| compound | system | theory | remark | result |
|---|---|---|---|---|
| H-transfer step from adsorbed CH$_3$CH$_2$CH$_3$ to the Mo(111) surface, CH$_3$CH$_2$CH$_3$* → CH$_3$CH$_2$CH$_2$* + H* | - | non-spin-polarized r2SCAN+rVV10//rev-vdW-DF2 in VASP | the same calculation in rev-vdW-DF2 missed its lab check; these minima needn't be the lowest | intrinsic forward barrier from the minimum immediately before the transition state 0.556 eV; reverse activation energy relative to the adjacent product-side local minimum 0.469 eV |
| m-ZrO$_2$($\bar{1}$11) hydroxylated with 4.5 bridging OH nm⁻² | tetrakis(dimethylamido)hafnium adsorbed on a full inhibitor layer of aniline (bound by aniline + OH* → C6H6N* + H2O; 2.3 per nm²), lateral cell area: 1.33 nm² | optB88-vdW//r2SCAN+rVV10 | not checked against measurements; it binds more strongly between the inhibitors | energy of molecular adsorption, with negative values meaning bound -1.23 eV |